Within PBEsol, CrPd₃Au (#15) (remark: not the ground state) is found to have an average volume per atom of 14.8 Å³/atom.
CsLiTeCl₆ (#149) was studied in BLYP+D3(BJ), where its average volume per atom equals 32.4 Å³/atom.
Within PBEsol, Ta₂S₅ (#15) is found to have an average volume per atom of 20.4 Å³/atom.
Y₃Sc₂AlN₆ (#12) was studied in r²SCAN+rVV10, where its average volume per atom equals 12.5 Å³/atom.
Within PBEsol, Pb₂SnS₃ (#59) is found to have an average volume per atom of 25.1 Å³/atom.
Within PET-OMat-S (machine-learned potential), iron digermanide (FeGe₂) (#140) is found to have an average volume per atom of 14.6 Å³/atom.
Li₂BaAsP (#42) was studied in HSE06, where its average volume per atom equals 20.8 Å³/atom.
AgCu3Ni2Sn2 (C2/m) was studied in PBEsol, where its average volume per atom equals 14.0 Å³/atom.